Computed values

Task: estimate the transition-state theory with Eckart tunneling on PBE0-D3(BJ)//ωB97X-D3(BJ) result for the gas-phase reaction SiF4 + CH3OH → SiF3OCH3 + HF (remark: the same calculation in ωB97M-V missed its lab check on rates).
Answer: log10 of the high-pressure-limit rate constant (cm³ molecule⁻¹ s⁻¹) at 100 °C -24.0, log10 of the high-pressure-limit rate constant (cm³ molecule⁻¹ s⁻¹) at 200 °C -21.8, log10 of the high-pressure-limit rate constant (cm³ molecule⁻¹ s⁻¹) at 300 °C -20.4 and log10 of the high-pressure-limit rate constant (cm³ molecule⁻¹ s⁻¹) at 400 °C -19.3

Q: What does transition-state theory with Eckart tunneling on r²SCAN-D4//ωB97X-D3(BJ) give for the gas-phase ligand exchange Si(CH3)3(N(CH3)2) + Si2H6 → SiH(CH3)3 + CH3N(CH3)SiH2SiH3 (remark: not checked against measurements)?
A: The log10 of the high-pressure-limit rate constant (cm³ molecule⁻¹ s⁻¹) at 100 °C is -32.3, the log10 of the high-pressure-limit rate constant (cm³ molecule⁻¹ s⁻¹) at 200 °C is -28.8, the log10 of the high-pressure-limit rate constant (cm³ molecule⁻¹ s⁻¹) at 300 °C is -26.5 and the log10 of the high-pressure-limit rate constant (cm³ molecule⁻¹ s⁻¹) at 400 °C is -24.9.

Task: estimate the transition-state theory with Eckart tunneling on CCSD(T)//ωB97X-D3(BJ) result for the abstraction reaction SiH3N(CH3)2 + H → SiH3N(CH2)(CH3) + H2 in the gas phase (remark: this method's rates of abstraction were about tenfold off measurements).
Answer: log10 of the high-pressure-limit rate constant (cm³ molecule⁻¹ s⁻¹) at 100 °C -13.2, log10 of the high-pressure-limit rate constant (cm³ molecule⁻¹ s⁻¹) at 200 °C -12.6, log10 of the high-pressure-limit rate constant (cm³ molecule⁻¹ s⁻¹) at 300 °C -12.2 and log10 of the high-pressure-limit rate constant (cm³ molecule⁻¹ s⁻¹) at 400 °C -11.9

Task: estimate the transition-state theory with Eckart tunneling on r²SCAN-D4//ωB97X-D3(BJ) result for the gas-phase reaction CH3CH2SH + Si(OH)3(Si(OH)3) → SiH(OH)3 + Si(OH)3(SCH2CH3) (second reactant: a molecular model of an oxygen vacancy, which is an Si-Si bond; surface modeled: silica) (remark: not checked against measurements).
Answer: log10 of the high-pressure-limit rate constant (cm³ molecule⁻¹ s⁻¹) at 100 °C -38.1, log10 of the high-pressure-limit rate constant (cm³ molecule⁻¹ s⁻¹) at 200 °C -33.5, log10 of the high-pressure-limit rate constant (cm³ molecule⁻¹ s⁻¹) at 300 °C -30.4 and log10 of the high-pressure-limit rate constant (cm³ molecule⁻¹ s⁻¹) at 400 °C -28.2

Q: What does transition-state theory with Eckart tunneling on ωB97M-V//ωB97X-D3(BJ) give for the gas-phase protolysis TaF5 + N2H4 → Ta(NH2NH)F4 + HF (remark: this method missed its lab check on rates; the pair may be trapped as a complex)?
A: The log10 of the high-pressure-limit rate constant (cm³ molecule⁻¹ s⁻¹) at 100 °C is -17.1, the log10 of the high-pressure-limit rate constant (cm³ molecule⁻¹ s⁻¹) at 200 °C is -16.5, the log10 of the high-pressure-limit rate constant (cm³ molecule⁻¹ s⁻¹) at 300 °C is -16.1 and the log10 of the high-pressure-limit rate constant (cm³ molecule⁻¹ s⁻¹) at 400 °C is -15.8.

Task: estimate the transition-state theory with Eckart tunneling on PW6B95-D3(BJ)//ωB97X-D3(BJ) result for the gas-phase reaction Zr(N(CH3)2)4 + cyclo[NHSiH2NHSiH2] → Zr(NHSiH2NHSiH2N(CH3)2)(N(CH3)2)3 (second reactant: a molecular model of a silazane ring of two Si; surface modeled: silicon nitride) (remark: not checked against measurements; a structure keeps a stray imaginary mode; overstated, as the saddle lies below the reactants).
Answer: log10 of the high-pressure-limit rate constant (cm³ molecule⁻¹ s⁻¹) at 100 °C -9.6, log10 of the high-pressure-limit rate constant (cm³ molecule⁻¹ s⁻¹) at 200 °C -9.7, log10 of the high-pressure-limit rate constant (cm³ molecule⁻¹ s⁻¹) at 300 °C -10.4 and log10 of the high-pressure-limit rate constant (cm³ molecule⁻¹ s⁻¹) at 400 °C -11.3

Task: estimate the transition-state theory with Eckart tunneling on PBE0-D3(BJ)//ωB97X-D3(BJ) result for the gas-phase reaction HfI4 + HOSiH2OSiH2OH → Hf(OSiH2OSiH2OH)I3 + HI (path: proton relay through the neighboring OH; second reactant: a molecular model of a pair of neighbouring silanols; surface modeled: silica) (remark: not checked against measurements; the direct proton transfer may be lower; overstated, as the saddle lies below the reactants).
Answer: log10 of the high-pressure-limit rate constant (cm³ molecule⁻¹ s⁻¹) at 100 °C -12.6, log10 of the high-pressure-limit rate constant (cm³ molecule⁻¹ s⁻¹) at 200 °C -13.4, log10 of the high-pressure-limit rate constant (cm³ molecule⁻¹ s⁻¹) at 300 °C -13.9 and log10 of the high-pressure-limit rate constant (cm³ molecule⁻¹ s⁻¹) at 400 °C -14.2

Task: estimate the transition-state theory with Eckart tunneling on ωB97M-V//ωB97X-D3(BJ) result for the gas-phase protolysis RhF6 + N2H4 → Rh(NH2NH)F5 + HF (remark: this method missed its lab check on rates; in ωB97M-V at 300 °C it's limited by collisions, so only an upper bound; overstated, as the saddle lies below the reactants).
Answer: log10 of the high-pressure-limit rate constant (cm³ molecule⁻¹ s⁻¹) at 100 °C -9.4, log10 of the high-pressure-limit rate constant (cm³ molecule⁻¹ s⁻¹) at 200 °C -9.3, log10 of the high-pressure-limit rate constant (cm³ molecule⁻¹ s⁻¹) at 300 °C -9.3 and log10 of the high-pressure-limit rate constant (cm³ molecule⁻¹ s⁻¹) at 400 °C -9.3

Q: What does transition-state theory with Eckart tunneling on PBE0-D3(BJ)//ωB97X-D3(BJ) give for the gas-phase reaction CoCp(CO)2 + Si(NH2)4 → Co(NHSi(NH2)3)(CO)2 + CpH (second reactant: a molecular model of an amino group; surface modeled: silicon nitride) (remark: not checked against measurements; another of the model's groups binds in the highest saddle, which may lie too low; needs a change of spin, so may be far slower)?
A: The log10 of the high-pressure-limit rate constant (cm³ molecule⁻¹ s⁻¹) for the triplet pathway at 100 °C is -30.3, the log10 of the high-pressure-limit rate constant (cm³ molecule⁻¹ s⁻¹) for the triplet pathway at 200 °C is -26.9, the log10 of the high-pressure-limit rate constant (cm³ molecule⁻¹ s⁻¹) for the triplet pathway at 300 °C is -24.6 and the log10 of the high-pressure-limit rate constant (cm³ molecule⁻¹ s⁻¹) for the triplet pathway at 400 °C is -23.0.

Q: What does transition-state theory with Eckart tunneling on PW6B95-D3(BJ)//ωB97X-D3(BJ) give for the gas-phase reaction MoO2Cl2 + C6H5OH → MoO(OC6H5)(OH)Cl2 (second reactant: a molecular model of a phenolic hydroxyl; surface modeled: an oxidised carbon mask, or a resist) (remark: not checked against measurements)?
A: The log10 of the high-pressure-limit rate constant (cm³ molecule⁻¹ s⁻¹) at 100 °C is -24.9, the log10 of the high-pressure-limit rate constant (cm³ molecule⁻¹ s⁻¹) at 200 °C is -23.1, the log10 of the high-pressure-limit rate constant (cm³ molecule⁻¹ s⁻¹) at 300 °C is -21.8 and the log10 of the high-pressure-limit rate constant (cm³ molecule⁻¹ s⁻¹) at 400 °C is -20.9.

Q: What does transition-state theory with Eckart tunneling on PBE0-D3(BJ)//ωB97X-D3(BJ) give for the gas-phase reaction Ru(EtCp)(dmpd) + Si(NH2)4 → Ru(NHSi(NH2)3)(EtCp) + Hdmpd (second reactant: a molecular model of an amino group; surface modeled: silicon nitride; Hdmpd: 2,4-dimethyl-1,3-pentadiene, dmpd: 2,4-dimethylpentadienyl) (remark: not checked against measurements)?
A: The log10 of the high-pressure-limit rate constant (cm³ molecule⁻¹ s⁻¹) at 100 °C is -28.4, the log10 of the high-pressure-limit rate constant (cm³ molecule⁻¹ s⁻¹) at 200 °C is -25.8, the log10 of the high-pressure-limit rate constant (cm³ molecule⁻¹ s⁻¹) at 300 °C is -24.0 and the log10 of the high-pressure-limit rate constant (cm³ molecule⁻¹ s⁻¹) at 400 °C is -22.8.

Q: What does transition-state theory with Eckart tunneling on ωB97M-V//ωB97X-D3(BJ) give for the gas-phase ligand exchange Rh(C2H4)2Cp + AlCl3 → Rh(C2H4)2Cl + AlCpCl2 (remark: not checked against measurements; in ωB97M-V at 300 °C it's limited by the products' separation, so only an upper bound; a lower saddle may exist)?
A: The log10 of the high-pressure-limit rate constant (cm³ molecule⁻¹ s⁻¹) at 100 °C is -28.3, the log10 of the high-pressure-limit rate constant (cm³ molecule⁻¹ s⁻¹) at 200 °C is -24.0, the log10 of the high-pressure-limit rate constant (cm³ molecule⁻¹ s⁻¹) at 300 °C is -21.3 and the log10 of the high-pressure-limit rate constant (cm³ molecule⁻¹ s⁻¹) at 400 °C is -19.3.

Q: What does transition-state theory with Eckart tunneling on PW6B95-D3(BJ)//ωB97X-D3(BJ) give for the gas-phase reaction CoCp(CO) + Si(OH)(OSiH3)3 → CoH(OSi(OSiH3)3)Cp(CO) (second reactant: a molecular model of a lone silanol; surface modeled: silica) (remark: not checked against measurements; needs a change of spin, so may be far slower)?
A: The singlet-channel log₁₀[k_∞(100 °C)/(cm³ molecule⁻¹ s⁻¹)] is -29.9, the singlet-channel log₁₀[k_∞(200 °C)/(cm³ molecule⁻¹ s⁻¹)] is -27.5, the singlet-channel log₁₀[k_∞(300 °C)/(cm³ molecule⁻¹ s⁻¹)] is -25.9 and the singlet-channel log₁₀[k_∞(400 °C)/(cm³ molecule⁻¹ s⁻¹)] is -24.7.

Q: What does transition-state theory with Eckart tunneling on ωB97M-V//ωB97X-D3(BJ) give for the gas-phase oxidative-addition pathway from CuCl + HI to CuHClI (remark: this method missed its lab check on rates; needs a change of spin, so may be far slower; may be far slower at low pressure; a path in another spin may be far faster)?
A: The log10 of the high-pressure-limit rate constant (cm³ molecule⁻¹ s⁻¹) for the triplet pathway at 100 °C is -44.3, the log10 of the high-pressure-limit rate constant (cm³ molecule⁻¹ s⁻¹) for the triplet pathway at 200 °C is -37.2, the log10 of the high-pressure-limit rate constant (cm³ molecule⁻¹ s⁻¹) for the triplet pathway at 300 °C is -32.6 and the log10 of the high-pressure-limit rate constant (cm³ molecule⁻¹ s⁻¹) for the triplet pathway at 400 °C is -29.4.

Task: estimate the transition-state theory with Eckart tunneling on CCSD(T)//ωB97X-D3(BJ) result for the gas-phase protolysis MoO2Cl2 + N2H4 → MoO2(NH2NH)Cl + HCl (remark: the same calculation in ωB97M-V missed its lab check on rates; its basis overbinds saddles with such heavy atoms, so the barrier is probably too low).
Answer: log10 of the high-pressure-limit rate constant (cm³ molecule⁻¹ s⁻¹) at 100 °C -17.8, log10 of the high-pressure-limit rate constant (cm³ molecule⁻¹ s⁻¹) at 200 °C -17.2, log10 of the high-pressure-limit rate constant (cm³ molecule⁻¹ s⁻¹) at 300 °C -16.8 and log10 of the high-pressure-limit rate constant (cm³ molecule⁻¹ s⁻¹) at 400 °C -16.5

Q: What does transition-state theory with Eckart tunneling on r²SCAN-D4//ωB97X-D3(BJ) give for the gas-phase ligand exchange Ru(C2H5)Cp(CO)2 + BH3 → RuHCp(CO)2 + BH2CH2CH3 (remark: not checked against measurements; part of the path wasn't followed, so the barrier may be higher)?
A: The log10 of the high-pressure-limit rate constant (cm³ molecule⁻¹ s⁻¹) at 100 °C is -24.5, the log10 of the high-pressure-limit rate constant (cm³ molecule⁻¹ s⁻¹) at 200 °C is -22.2, the log10 of the high-pressure-limit rate constant (cm³ molecule⁻¹ s⁻¹) at 300 °C is -20.7 and the log10 of the high-pressure-limit rate constant (cm³ molecule⁻¹ s⁻¹) at 400 °C is -19.6.

Task: estimate the transition-state theory with Eckart tunneling on r²SCAN-D4//ωB97X-D3(BJ) result for the gas-phase oxidative-addition pathway from RhCl(CO)2 + SiH2Cl2 to Rh(SiH2Cl)Cl2(CO)2 (remark: the same calculation in ωB97M-V missed its lab check on rates; overstated, as the saddle lies below the reactants; may be far slower at low pressure).
Answer: log10 of the high-pressure-limit rate constant (cm³ molecule⁻¹ s⁻¹) at 100 °C -11.4, log10 of the high-pressure-limit rate constant (cm³ molecule⁻¹ s⁻¹) at 200 °C -12.3, log10 of the high-pressure-limit rate constant (cm³ molecule⁻¹ s⁻¹) at 300 °C -12.8 and log10 of the high-pressure-limit rate constant (cm³ molecule⁻¹ s⁻¹) at 400 °C -13.2

Q: What does transition-state theory with Eckart tunneling on PBE0-D3(BJ)//ωB97X-D3(BJ) give for the gas-phase reaction MoOCl4 + SiH3OH → MoO(OSiH3)Cl3 + HCl (second reactant: a molecular model of a lone silanol, in its smallest model; surface modeled: silica) (remark: not checked against measurements)?
A: The log10 of the high-pressure-limit rate constant (cm³ molecule⁻¹ s⁻¹) at 100 °C is -16.4, the log10 of the high-pressure-limit rate constant (cm³ molecule⁻¹ s⁻¹) at 200 °C is -16.0, the log10 of the high-pressure-limit rate constant (cm³ molecule⁻¹ s⁻¹) at 300 °C is -15.8 and the log10 of the high-pressure-limit rate constant (cm³ molecule⁻¹ s⁻¹) at 400 °C is -15.5.

Q: What does transition-state theory with Eckart tunneling on PW6B95-D3(BJ)//ωB97X-D3(BJ) give for the gas-phase reaction Hf(CH3O)3Cp + Si(OH)(CH3)(OSiH3)2 → Hf(OSi(CH3)(OSiH3)2)(CH3O)2Cp + CH3OH (second reactant: a molecular model of a silanol beside a methyl; surface modeled: a low-k organosilicate) (remark: not checked against measurements; overstated, as the saddle lies below the reactants)?
A: The log10 of the high-pressure-limit rate constant (cm³ molecule⁻¹ s⁻¹) at 100 °C is -12.9, the log10 of the high-pressure-limit rate constant (cm³ molecule⁻¹ s⁻¹) at 200 °C is -14.1, the log10 of the high-pressure-limit rate constant (cm³ molecule⁻¹ s⁻¹) at 300 °C is -14.9 and the log10 of the high-pressure-limit rate constant (cm³ molecule⁻¹ s⁻¹) at 400 °C is -15.4.

Q: What does transition-state theory with Eckart tunneling on r²SCAN-D4//ωB97X-D3(BJ) give for the gas-phase reaction NbCl5 + N2H4 → Nb(NH2NH)Cl4 + HCl (remark: the same calculation in ωB97M-V missed its lab check on rates; overstated, as the saddle lies below the reactants)?
A: The log10 of the high-pressure-limit rate constant (cm³ molecule⁻¹ s⁻¹) at 100 °C is -12.5, the log10 of the high-pressure-limit rate constant (cm³ molecule⁻¹ s⁻¹) at 200 °C is -13.1, the log10 of the high-pressure-limit rate constant (cm³ molecule⁻¹ s⁻¹) at 300 °C is -13.5 and the log10 of the high-pressure-limit rate constant (cm³ molecule⁻¹ s⁻¹) at 400 °C is -13.7.

Task: estimate the transition-state theory with Eckart tunneling on ωB97M-V//ωB97X-D3(BJ) result for the metathesis reaction IrF6 + SiH2I2 → IrF5I + SiH2FI in the gas phase (remark: not checked against measurements; in ωB97M-V at 300 °C it's limited by collisions, so only an upper bound; one step's saddle wasn't found in DFT; overstated, as the saddle lies below the reactants; strong spin-orbit coupling is left out).
Answer: log10 of the high-pressure-limit rate constant (cm³ molecule⁻¹ s⁻¹) at 100 °C -9.7, log10 of the high-pressure-limit rate constant (cm³ molecule⁻¹ s⁻¹) at 200 °C -9.7, log10 of the high-pressure-limit rate constant (cm³ molecule⁻¹ s⁻¹) at 300 °C -9.6 and log10 of the high-pressure-limit rate constant (cm³ molecule⁻¹ s⁻¹) at 400 °C -9.6

Task: estimate the transition-state theory with Eckart tunneling on r²SCAN-D4//ωB97X-D3(BJ) result for the metathesis reaction MoF6 + SiH2I2 → MoF5I + SiH2FI in the gas phase (remark: not checked against measurements).
Answer: log10 of the high-pressure-limit rate constant (cm³ molecule⁻¹ s⁻¹) at 100 °C -28.1, log10 of the high-pressure-limit rate constant (cm³ molecule⁻¹ s⁻¹) at 200 °C -25.3, log10 of the high-pressure-limit rate constant (cm³ molecule⁻¹ s⁻¹) at 300 °C -23.5 and log10 of the high-pressure-limit rate constant (cm³ molecule⁻¹ s⁻¹) at 400 °C -22.2

Task: estimate the transition-state theory with Eckart tunneling on PW6B95-D3(BJ)//ωB97X-D3(BJ) result for the gas-phase reaction C6H5NH2 + Si(CH3)(OSiH3)3 → CH4 + Si(OSiH3)3(NHC6H5) (second reactant: a molecular model of a methyl; surface modeled: a low-k organosilicate) (remark: not checked against measurements).
Answer: log10 of the high-pressure-limit rate constant (cm³ molecule⁻¹ s⁻¹) at 100 °C -44.5, log10 of the high-pressure-limit rate constant (cm³ molecule⁻¹ s⁻¹) at 200 °C -38.9, log10 of the high-pressure-limit rate constant (cm³ molecule⁻¹ s⁻¹) at 300 °C -35.0 and log10 of the high-pressure-limit rate constant (cm³ molecule⁻¹ s⁻¹) at 400 °C -32.3

Q: What does transition-state theory with Eckart tunneling on PBE0-D3(BJ)//ωB97X-D3(BJ) give for the gas-phase protolysis MoH2Cp2 + CH3OH → MoH(CH3O)Cp2 + H2 (remark: the same calculation in ωB97M-V missed its lab check on rates)?
A: The log10 of the high-pressure-limit rate constant (cm³ molecule⁻¹ s⁻¹) at 100 °C is -43.9, the log10 of the high-pressure-limit rate constant (cm³ molecule⁻¹ s⁻¹) at 200 °C is -37.7, the log10 of the high-pressure-limit rate constant (cm³ molecule⁻¹ s⁻¹) at 300 °C is -33.5 and the log10 of the high-pressure-limit rate constant (cm³ molecule⁻¹ s⁻¹) at 400 °C is -30.6.

Q: What does transition-state theory with Eckart tunneling on r²SCAN-D4//ωB97X-D3(BJ) give for the gas-phase ligand exchange Cu(acac)2 + SiH2Cl2 → Cu(acac)Cl + SiH2ClOC(CH3)(CHC(CH3)(O)) (acac: acetylacetonate) (remark: not checked against measurements)?
A: The log10 of the high-pressure-limit rate constant (cm³ molecule⁻¹ s⁻¹) at 100 °C is -24.4, the log10 of the high-pressure-limit rate constant (cm³ molecule⁻¹ s⁻¹) at 200 °C is -22.6, the log10 of the high-pressure-limit rate constant (cm³ molecule⁻¹ s⁻¹) at 300 °C is -21.4 and the log10 of the high-pressure-limit rate constant (cm³ molecule⁻¹ s⁻¹) at 400 °C is -20.6.

Q: What does transition-state theory with Eckart tunneling on ωB97M-V//ωB97X-D3(BJ) give for the gas-phase reaction Al(CH3)3 + H2O2 → Al(CH3)2(OOH) + CH4 (remark: this method missed its lab check on rates; overstated, as the saddle lies below the reactants)?
A: The log10 of the high-pressure-limit rate constant (cm³ molecule⁻¹ s⁻¹) at 100 °C is -13.3, the log10 of the high-pressure-limit rate constant (cm³ molecule⁻¹ s⁻¹) at 200 °C is -13.3, the log10 of the high-pressure-limit rate constant (cm³ molecule⁻¹ s⁻¹) at 300 °C is -13.3 and the log10 of the high-pressure-limit rate constant (cm³ molecule⁻¹ s⁻¹) at 400 °C is -13.3.

Task: estimate the transition-state theory with Eckart tunneling on r²SCAN-D4//ωB97X-D3(BJ) result for the gas-phase oxidative-addition pathway from PtCl2(CO) + SiH2Cl2 to Pt(SiH2Cl)Cl3(CO) (remark: the same calculation in ωB97M-V missed its lab check on rates; part of the path wasn't followed, so the barrier may be higher; overstated, as the saddle lies below the reactants; may be far slower at low pressure).
Answer: log10 of the high-pressure-limit rate constant (cm³ molecule⁻¹ s⁻¹) at 100 °C -12.9, log10 of the high-pressure-limit rate constant (cm³ molecule⁻¹ s⁻¹) at 200 °C -13.4, log10 of the high-pressure-limit rate constant (cm³ molecule⁻¹ s⁻¹) at 300 °C -13.8 and log10 of the high-pressure-limit rate constant (cm³ molecule⁻¹ s⁻¹) at 400 °C -14.0

Q: What does transition-state theory with Eckart tunneling on PW6B95-D3(BJ)//ωB97X-D3(BJ) give for the protonolysis channel of the gas-phase WCl6 + HN(CH3)2 reaction leading to W(N(CH3)2)Cl5 + HCl (remark: the same calculation in ωB97M-V missed its lab check on rates)?
A: The log10 of the high-pressure-limit rate constant (cm³ molecule⁻¹ s⁻¹) at 100 °C is -25.4, the log10 of the high-pressure-limit rate constant (cm³ molecule⁻¹ s⁻¹) at 200 °C is -23.1, the log10 of the high-pressure-limit rate constant (cm³ molecule⁻¹ s⁻¹) at 300 °C is -21.6 and the log10 of the high-pressure-limit rate constant (cm³ molecule⁻¹ s⁻¹) at 400 °C is -20.5.

Task: estimate the transition-state theory with Eckart tunneling on CCSD(T)//ωB97X-D3(BJ) result for the gas-phase reaction SiHCl3 + HI → SiHCl2I + HCl (remark: the same calculation in ωB97M-V missed its lab check on rates; its basis overbinds saddles with such heavy atoms, so the barrier is probably too low).
Answer: log10 of the high-pressure-limit rate constant (cm³ molecule⁻¹ s⁻¹) at 100 °C -37.4, log10 of the high-pressure-limit rate constant (cm³ molecule⁻¹ s⁻¹) at 200 °C -32.1, log10 of the high-pressure-limit rate constant (cm³ molecule⁻¹ s⁻¹) at 300 °C -28.7 and log10 of the high-pressure-limit rate constant (cm³ molecule⁻¹ s⁻¹) at 400 °C -26.3

Q: What does transition-state theory with Eckart tunneling on r²SCAN-D4//ωB97X-D3(BJ) give for the gas-phase ligand exchange Rh(acac)(cod) + Zn(C2H5)2 → Rh(C2H5)(cod) + Zn(C2H5)(acac) (acac: acetylacetonate, cod: 1,5-cyclooctadiene) (remark: not checked against measurements; part of the path wasn't followed, so the barrier may be higher)?
A: The log10 of the high-pressure-limit rate constant (cm³ molecule⁻¹ s⁻¹) at 100 °C is -17.9, the log10 of the high-pressure-limit rate constant (cm³ molecule⁻¹ s⁻¹) at 200 °C is -17.6, the log10 of the high-pressure-limit rate constant (cm³ molecule⁻¹ s⁻¹) at 300 °C is -17.4 and the log10 of the high-pressure-limit rate constant (cm³ molecule⁻¹ s⁻¹) at 400 °C is -17.2.

Task: estimate the transition-state theory with Eckart tunneling on PBE0-D3(BJ)//ωB97X-D3(BJ) result for the homogeneous gas-phase conversion of TiI4 to Ti(N(CH3)2)I3 by ligand exchange with Al(N(CH3)2)3 releasing Al(N(CH3)2)2I (remark: not checked against measurements; part of the path wasn't followed, so the barrier may be higher; overstated, as the saddle lies below the reactants).
Answer: log10 of the high-pressure-limit rate constant (cm³ molecule⁻¹ s⁻¹) at 100 °C -12.8, log10 of the high-pressure-limit rate constant (cm³ molecule⁻¹ s⁻¹) at 200 °C -13.4, log10 of the high-pressure-limit rate constant (cm³ molecule⁻¹ s⁻¹) at 300 °C -13.7 and log10 of the high-pressure-limit rate constant (cm³ molecule⁻¹ s⁻¹) at 400 °C -14.0

Task: estimate the transition-state theory with Eckart tunneling on ωB97M-V//ωB97X-D3(BJ) result for the gas-phase reaction MoF6 + HI → MoF5I + HF (remark: this method missed its lab check on rates).
Answer: log10 of the high-pressure-limit rate constant (cm³ molecule⁻¹ s⁻¹) at 100 °C -28.2, log10 of the high-pressure-limit rate constant (cm³ molecule⁻¹ s⁻¹) at 200 °C -25.0, log10 of the high-pressure-limit rate constant (cm³ molecule⁻¹ s⁻¹) at 300 °C -22.8 and log10 of the high-pressure-limit rate constant (cm³ molecule⁻¹ s⁻¹) at 400 °C -21.2